First-principles data

- interstitial N2 molecule in InGaZnO4 (amorphous, 3 K/ps cooling), q = 0, N2 molecule with no N–metal bonds: r²SCAN (remark: a learned potential made the glass) r(N–N) 1.097 Å, highest harmonic wavenumber of the defect with the host atoms frozen 2350 cm⁻¹, average Bader charge of those N atoms -0.05 e
- N2 molecule at an interstitial site in amorphous InGaZnO with an In:Ga:Zn ratio of 2:1:2, q = 0, N2 molecule with no N–metal bonds: r²SCAN (remark: a learned potential made the glass) r(N–N) 1.098 Å, highest harmonic wavenumber of the defect with the host atoms frozen 2344 cm⁻¹, average Bader charge of those N atoms -0.06 e
- N2 interstitial in amorphous In2O3, charge 0, as an N2 molecule, with N bonded to In at 2.60 Å, and N bonded to no metal: r²SCAN (remark: a learned potential made the glass) r(N–N) 1.098 Å, highest harmonic wavenumber of the defect with the host atoms frozen 2332 cm⁻¹, average Bader charge of those N atoms -0.06 e
- N2 molecule at an interstitial site in amorphous InGaZnO with an In:Ga:Zn ratio of 3:1:1, q = 0, N2 molecule with no N–metal bonds: r²SCAN (remark: a learned potential made the glass) r(N–N) 1.093 Å, highest harmonic wavenumber of the defect with the host atoms frozen 2406 cm⁻¹, average Bader charge of those N atoms -0.03 e
- interstitial N2 molecule in a-InGaO with In:Ga = 2:1, q = 0, N2 molecule with no N–metal bonds: r²SCAN (remark: a learned potential made the glass) r(N–N) 1.098 Å, highest harmonic wavenumber of the defect with the host atoms frozen 2323 cm⁻¹, average Bader charge of those N atoms -0.08 e
- N2 molecule at an interstitial site in amorphous InGaZnO with an In:Ga:Zn ratio of 1:1:4, q = 0, N2 molecule with no N–metal bonds: r²SCAN (remark: a learned potential made the glass) r(N–N) 1.096 Å, highest harmonic wavenumber of the defect with the host atoms frozen 2368 cm⁻¹, average Bader charge of those N atoms -0.04 e